First-principles data

When an H atom (neighbours Ga at 1.64 Å (which has 2 O), Zn at 1.72 Å (3 O); nearest O at 2.44 and 2.52 Å) at an O vacancy holding one H (charge -1; as H on metal; the missing O was bonded to 2 Ga and 1 Zn; nearest metals Ga at 1.2 Å, Ga at 1.8 Å, Zn at 2.1 Å, Ga at 3.4 Å and Ga at 3.7 Å) in amorphous oxide of Ga and Zn in the atomic ratio 1:1 is calculated with DFT-r2SCAN (remark: such values missed their lab check, which had only other elements; a learned potential made the glass; metals trap two of the electrons), the C_Q(²H) is 0.078 MHz and the asymmetry parameter of the nuclear quadrupole interaction is 0.27. We ran LAK on r2SCAN geometries on an H atom (of a hydroxyl; nearest O at 0.983 and 1.74 Å; its O has Zn at 1.93 Å (which has 4 O), Zn at 1.94 Å (4 O)) at interstitial H (charge +1; as a hydroxyl; nearest metals Zn at 2.4 Å, Ga at 2.5 Å, Zn at 2.5 Å, In at 2.9 Å and In at 3.1 Å) in amorphous phase of In-Ga-Zn-O with 3:2:1 cation stoichiometry (remark: such values missed their lab check, which had only other elements; a learned potential made the glass) and found that its C_Q(²H) is 0.229 MHz and its asymmetry parameter of the nuclear quadrupole interaction is 0.09.